Computed values

zinc blende SiGe in F-43m, +3.6% strain applied along the [001] axis
functional: HSE06
volume: 21.8 Å³/atom

MoV2C2 in R-3m
functional: PBEsol
elastic constant C33: 433.6 GPa
elastic constant C44: 110.1 GPa
Poisson's ratio (Hill average): 0.272
longitudinal speed of sound in a polycrystal: 7.940 km/s
transverse speed of sound in a polycrystal: 4.445 km/s
elastic Debye temperature: 672.6 K

KGaSi in P-6m2
functional: r²SCAN+D3(BJ)
calculated smallest direct gap: 0.742 eV

reidite (ZrSiO<sub>4</sub>) in I4<sub>1</sub>/a
functional: PBEsol
formation energy: -3.17 eV/atom
expt.: ZrSiO4 (zircon, I41/amd): formation enthalpy = -2033.4 kJ/mol (298 K)

Fe7Ga in I4/mmm
functional: OFR2
remark: doubtful: it includes the strain energy of another functional's geometry
formation energy: -0.05 eV/atom

SnAlSe in P4/nmm
functional: optPBE-vdW
remark: without LO-TO splitting
highest zone-center phonon: 152 cm-1

In<sub>5</sub>GaSb<sub>5</sub>As in P3m1
functional: r2SCAN
remark: without LO-TO splitting
highest zone-center phonon: 210 cm-1

Cs4KClI4 in Immm
functional: PBEsol
shear modulus (Hill average): 4.98 GPa
Young's modulus (Hill average): 12.98 GPa
highest zone-centre vibration of the computed cell: 127.6 cm⁻¹
Poisson's ratio (Hill average): 0.303
longitudinal speed of sound in a polycrystal: 2.196 km/s
transverse speed of sound in a polycrystal: 1.168 km/s